DFT results

When a (001) slab of O6Si2W in C2/c, no. 15 (4.8 Å thick film) is calculated with LDA, the near-Fermi-level density of states (DOS, window half-width ≈ 0.2 eV) is 0.328 states/eV per atom. When GaGeIr2La in P4/nmm, no. 129 is calculated with HISS, the near-Fermi-level density of states (DOS, window half-width ≈ 0.2 eV) is 0.452 states/eV per atom. We ran r2SCAN+D3(BJ) on a sheet of TaMo2Se6 in Cm (2 layers) and found that its near-Fermi-level density of states (DOS, window half-width ≈ 0.2 eV) is 0.404 states/eV per atom. We ran r2SCAN+rVV10 on a (101) slab of Ag4CuLa5 in P4/mmm, no. 123 (14.5 Å thick film) and found that its near-Fermi-level density of states (DOS, window half-width ≈ 0.2 eV) is 0.878 states/eV per atom. We ran r²SCAN on the (100) surface of Hf2Ti2BiSb in I4mm (5.9 Å film) and found that its near-Fermi-level density of states (DOS, window half-width ≈ 0.2 eV) is 1.255 states/eV per atom. When a (101) slab of BGaTa4 in P4/mcc, no. 124 (9.6 Å thick film) is calculated with HSE12, the near-Fermi-level density of states (DOS, window half-width ≈ 0.2 eV) is 0.443 states/eV per atom. We ran GGA-PBEsol on a (100) slab of BaPt2Zn2 in I4/mmm, no. 139 (4.3 Å thick film) and found that its near-Fermi-level density of states (DOS, window half-width ≈ 0.2 eV) is 0.415 states/eV per atom. We ran r²SCAN on a 2D sheet of Mo4ReS9Te in Cm, no. 8 (thickness of 2 layers) and found that its near-Fermi-level density of states (DOS, window half-width ≈ 0.2 eV) is 0.322 states/eV per atom, its spin polarization around the Fermi energy is 9.98 % and its maximum atom-resolved spin moment is 0.444 Bohr magnetons. We ran GGA-PBEsol on a (001) slab of Au3CuIn in P21/c, no. 14 (8.3 Å thick film) (remark: doubtful) and found that its near-Fermi-level density of states (DOS, window half-width ≈ 0.2 eV) is 0.398 states/eV per atom. We ran HSEsol on the (010) surface of Pd2Ni3GeSi3 in Amm2 (10.7 Å film) and found that its near-Fermi-level density of states (DOS, window half-width ≈ 0.2 eV) is 0.266 states/eV per atom. We ran HSE06 on a (110) slab of In3PtY4 in P4/mmm, no. 123 (12.5 Å thick film) and found that its near-Fermi-level density of states (DOS, window half-width ≈ 0.2 eV) is 0.505 states/eV per atom. When a slab cut parallel to the (001) plane of nickel monosilicide (NiSi) (thickness ≈ 8 Å, Ti substituted for the outermost Ni) is calculated with r²SCAN, the near-Fermi-level density of states (DOS, window half-width ≈ 0.2 eV) is 0.636 states/eV per atom. We ran GGA-PBEsol on the (100) surface of HfPdCuSi2 in I-4m2 (5.6 Å film) and found that its near-Fermi-level density of states (DOS, window half-width ≈ 0.2 eV) is 0.786 states/eV per atom. When a (010) slab of Ag2InSSe2 in Cc, no. 9 (6.2 Å thick film) is calculated with r²SCAN, the near-Fermi-level density of states (DOS, window half-width ≈ 0.2 eV) is 0.785 states/eV per atom. When a slab cut parallel to the (110) plane of AsCoV (roughly 8 angstroms thick, using the ordered phase's crystallographic axes, outermost cobalt atoms replaced by iron) is calculated with r²SCAN (remark: doubtful), the near-Fermi-level density of states (DOS, window half-width ≈ 0.2 eV) is 0.282 states/eV per atom, the spin polarization around the Fermi energy is 93.19 % and the maximum atom-resolved spin moment is 2.214 Bohr magnetons. When a (010) slab of In4LaPd2Y in Amm2, no. 38 (11.4 Å thick film) is calculated with r2SCAN+D3(BJ)-ATM (remark: doubtful), the near-Fermi-level density of states (DOS, window half-width ≈ 0.2 eV) is 0.504 states/eV per atom.